Simulation summary

SrMg₂Pt (R3m) | r2SCAN meta-GGA | electronic density of states near the Fermi level (within about 0.4 eV): 0.523 states/eV per atom